DFT results

At the PW91 level, Sr3Zn6Sb5As [P31m, trigonal] shows a formation energy of -0.5 eV per atom. At the GGA-PBEsol level, the (010) surface of MgCdZn2O4 [Amm2] (7.9 Å film) (remark: doubtful: so small a gap may close between the k-points) shows a calculated band gap of 0.0 eV.